hexagonal Zn (zinc) (space group P6$_{3}$/mmc, hexagonal), (11$\bar{2}$0) slab, relaxed 15.7 Å slab, p(1×1), cut across a 1.30 Å interplanar gap, Zn at 0.86 Å depth below the outermost atom, on one slab face / DFT-r2SCAN (remark: may depend on the slab's thickness) / outward displacement from the bulk site: 0.20 Å / lateral displacement from the bulk site: 0.53 Å / Bader charge: 0.00 e / shortest Zn-Zn distance: 2.459 Å
amorphous mixed oxide of indium, gallium and zinc in the atomic proportions 2:1:2, O atom (bonded to 2 In and 1 Ga at 1.81 to 2.18 Å), no defects, quench #5 / LAK on r2SCAN geometries (remark: such values missed their lab check; a learned potential made the glass) / quadrupole coupling C_Q of ¹⁷O: 4.30 MHz
baddeleyite-type hafnium oxide, Si$_{Hf}$–Sr$_{Hf}$ center, charge -1, spin 1/2, about C1 symmetry, nucleus: O with 1 O at 2.08 Å and 3 Hf at 2.10 to 2.16 Å, with the most spin / DFT-HSE06 (remark: this charge is never the stable one) / isotropic ¹⁷O hyperfine coupling a: -79.7 MHz / axial ¹⁷O hyperfine coupling b (A∥ = a + 2b): -83.2 MHz / quadrupole coupling eQVzz/h of ¹⁷O: -6.91 MHz / field-gradient asymmetry η: 0.21 / net spin on the atom (in its Voronoi cell): 0.503 electrons / net s spin on the atom (in its PAW sphere): 0.013 electrons
(101) surface of α-cristobalite SiO$_{2}$ with 4.9 Q³ silanols/nm², gain peak (mostly the O-H stretch of weakly hydrogen-bonded OH bonded to Si) in the infrared difference spectrum (after less before, reacting groups only, field normal to the surface, 20 cm-1 line width) of the step O-SiMe3* + WF6 → O-WF5* + SiMe3F (earlier: SiMe3(NMe2) binds at O-H and loses NMe2 as HNMe2), in-plane cell area of 1.6 nm² / r2SCAN+rVV10 (remark: not checked against measurements; the product may have lower forms) / infrared intensity gained (per cell, as that of one line of the same height): 61 km/mol
CHNH* → HCN* + H* step on the (101) face of Al/Cu-terminated θ-CuAl$_{2}$ / harmonic transition-state theory on r2SCAN+rVV10//rev-vdW-DF2 (remark: the same calculation in rev-vdW-DF2 missed its lab check on barriers) / log10 of the forward rate constant in s⁻¹ (200 °C): 0.3 / log10 of the forward rate constant in s⁻¹ (300 °C): 2.6 / log10 of the forward rate constant in s⁻¹ (400 °C): 4.2 / log10 of the backward rate constant in s⁻¹ (300 °C, per site at unit coverages): 2.6
a shorted capacitor of wurtzite Al0.86B0.14N (0001) between Ti-ended TiN(111) electrodes, 8 cation planes thick, ordered alloy with zigzag chains of the rarer cation, rock-salt TiN strained to fit the film, single domain, at the interface that the polarization points toward / r2SCAN+rVV10 (remark: not checked against measurements; an interface reacted; the film reconstructed here) / distance from the film's outermost cations to the electrode's first plane: 2.50 Å / buckling of the electrode's first plane: 0.12 Å / Bader charge of the nearer half of the electrode: 4.13 e/nm² / mean Bader charge of the film's outermost N: -2.37 e / greatest height of the film's N beyond its outermost cations: 1.17 Å
polar orthorhombic (Pca21) Hf0.5Zr0.5O2 with Sr on 3.12% of the cation sites and compensating vacancies on 1.56% of the O sites, (001) film at 0% biaxial strain, one quasi-random Zr16Hf15SrO63 cell, uniform polarization reversal with the polar and spacer layers swapping roles / r2SCAN+rVV10 (remark: not checked against measurements) / switching barrier: 59.3 meV per formula unit / energy of the reversed state relative to the start, with the dopants left in place: 20.5 meV per formula unit / spontaneous polarization (half the charge switched along c): 49.2 μC/cm²
gaseous WOCl4(NCMe), name: (acetonitrile)tetrachlorooxotungsten / r2SCAN-D4//ωB97X-D3(BJ) (remark: not checked against measurements; the ion may have a lower form) / adiabatic electron affinity (the anion is in loosely held pieces): 3.12 eV
β-silicon nitride, Va$_{N}$–H$_{i}$ center, nitrogen site having 3 silicon neighbours, mean distance 1.74 Å, excess of spin-up over spin-down worth 1 μB at charge -1 and 0 μB at charge -2, charge -1 relaxed to a metastable form / DFT-HSE06 (remark: one charge is never the lowest (negative U); such barriers missed their lab check, and real ones can be far lower) / classical capture barrier from the configuration-coordinate curves (electron capture at charge -1): 0.49 eV / Marcus capture barrier (electron capture at charge -1): 0.52 eV / Marcus capture barrier (hole capture at charge -2): 1.33 eV
near-interface Al-O bond (regular, non-defective) in the Al$_{2}$O$_{3}$/In$_{0.5}$Ga$_{0.5}$As(110) stack, 1.8 Å into the amorphous Al2O3 from interface 1, the upper (110) face of In0.5Ga0.5As against Al2O3, total charge 0, reaction: Al-O + H2 → Al-H + H-O / RPBE (remark: one path at one site in one model; may include a change elsewhere in the stack; no saddle lies above both ends; not checked against measurements) / energy of the transition state relative to the neutral site alone and H2 in the gas: 1.62 eV
AlN (aluminum nitride), Ga$_{Al}$–Va$_{N}$ center, μ$_{tot}$(q = -1) = 0 μB, μ$_{tot}$(q = -2) = 1 μB, q = -1 in a metastable atomic configuration / DFT-r2SCAN / mass-weighted displacement ΔQ between the charge states (-1/-2): 2.37 amu^½ Å / largest displacement of an atom between the charge states (-1/-2): 0.18 Å
cubic OsAl (space group Pm$\bar{3}$m, cubic), Ir$_{Os}$, chemical-potential range limited by precipitation of the pure elements or by vacancies forming spontaneously, without other compounds as competing phases / PBEsol on r2SCAN geometries (remark: not checked against measurements) / solution energy (Os-rich, Ir from bulk Ir): -1.26 eV / solution energy (Al-rich, Ir from bulk Ir): -1.97 eV
hydrogenated amorphous silicon-carbon alloy (a-SiC:H) with 42 at.% H (model composition Si$_{40}$C$_{44}$H$_{60}$), reaction Si-H + CH3OH → Si-OCH3 + H2 of one molecule with one Si-H bond, for one typical Si–H bond of length 1.48 Å, with Si bound to 1 H and 3 C and the departing H bound to 1 Si / PBE0-D3(BJ) on r2SCAN+rVV10 geometries (remark: the glass is a bond-switching model) / computed gap of the cell at Γ (before the molecule comes): 4.57 eV / computed gap of the cell at Γ (with the molecule beside it, before it reacts): 4.54 eV / computed gap of the cell at Γ (at the transition state): 4.36 eV / computed gap of the cell at Γ (in the product): 4.56 eV
bare monoclinic ZrO2(-111), surface Zr atom (bonded to 6 O, and to F of the adsorbate; 1.2 Å below the adsorbate-free surface's top heavy atom) beside intact adsorbed SF6, coverage 0.75 per nm² / r2SCAN ΔSCF on r2SCAN+rVV10 geometries (remark: its lab check passed, but had no case like this; less sure for a transition metal in a compound) / core-level Zr 3d5/2 binding-energy shift (relative to the substrate's own line): 0.19 eV / initial-state part of the Zr 3d5/2 shift (relative to the substrate's own line): 0.14 eV / final-state (screening) part of the Zr 3d5/2 shift (relative to the substrate's own line): 0.05 eV
O-modified Ru(10$\bar{1}$0) (8.7 O nm⁻² added to the bare surface), recoil ejection of O from the surface, PKA: outermost O with 3 O–Ru bonds to the surface, E$_{PKA}$ = 6.022 eV, direction: outward normal, cell: 0.92 nm², temperature: 0 K, one trajectory / r2SCAN molecular dynamics / magnetic moment within the O's atomic spheres (at 6.59 fs): 0.00 μB / magnetic moment within the O's atomic spheres (at 14.89 fs): 0.94 μB / magnetic moment within the O's atomic spheres (at 25.74 fs): 1.20 μB / magnetic moment within the O's atomic spheres (at 39.44 fs): 1.35 μB / magnetic moment within the O's atomic spheres (at 61.82 fs): 1.46 μB
an extra In atom in amorphous Ir45Ta55, relaxed from the largest voids, mean over sites / PBEsol on r2SCAN geometries (remark: the same calculation in r2SCAN missed its lab check; a learned potential made the glass; single hops understate the barrier to diffusion) / barrier of the easiest single hop: 1.55 eV